Crystal, Symmetry, System, Functional, Result
V₂Ta₂Mo₃ intermetallic, "C2/m, monoclinic", with the lattice vectors of V₂W₂Mo₃, AM05, electronic density of states near the Fermi level (within about 0.2 eV) 0.785 states/eV per atom
α-MoB2, P6/mmm, -1.5% biaxial strain in the (11-20) plane, hybrid DFT (HSE06), electronic density of states near the Fermi level (within about 0.2 eV) 0.384 states/eV per atom; mean carrier speed at the Fermi energy 7.998 10⁵ m/s; energy difference ΔE with respect to the unstrained lattice 8.417 meV/atom; mean biaxial stress (tension positive) -10.66 GPa
TaSiGe, "P3₁12, trigonal", uniaxial strain ε = -0.8% along [0001], HSE03, "electronic density of states near the Fermi level (within about 0.2 eV) 0.297 states/eV per atom; energy difference ΔE with respect to the unstrained lattice 1.350 meV/atom; uniaxial stress (+ tensile, − compressive) -3.698 GPa"
titanium hafnium carbide (Ti₂HfC), "P6₃/mmc, hexagonal", -, DFT (r2SCAN), electronic density of states near the Fermi level (within about 0.2 eV) 0.598 states/eV per atom; Voigt–Reuss–Hill shear modulus 71.91 GPa; Hill Young's modulus EH 183.9 GPa; elastic tensor component C11 270.4 GPa; elastic tensor component C12 113.1 GPa; elastic tensor component C13 64.92 GPa